DFT results

| formula | system | method | remark | Ti 2p3/2 BE shift from the substrate signal [eV] |
|---|---|---|---|---|
| TiN(111) with a mixed O/OH termination (O:OH = 2:1) filling all sites of the next N layer | surface Ti atom (bonded to 3 O, and to O of the adsorbate; 0.6 Å above the adsorbate-free surface's top heavy atom) beside intact adsorbed OH, adsorbed at an areal density of 1.08/nm² | PBEsol ΔSCF on r2SCAN+rVV10 geometries | its lab check passed, but had no case like this; an idealized termination; at best metastable, as a reacted form is lower; a bond of the surface opens | 1.13 |